First-principles data

With LAK with a full core hole on r²SCAN geometries, we obtain for an O atom (neighbours Ga at 1.84 Å (which has 4 O), Ga at 1.99 Å (4 O), Ga at 2.03 Å (5 O)) in amorphous Ga2O3 (defect-free, quenched sample 5, 1 eV broadening, energy scale calibrated to ZnO's measured peak) (remark: not checked against measurements; a learned potential made the glass) a peak cross-section of the O K-edge absorption (1st of 2 peaks) of 1.09 Mb and a peak cross-section of the O K-edge absorption (2nd of 2 peaks) of 1.02 Mb.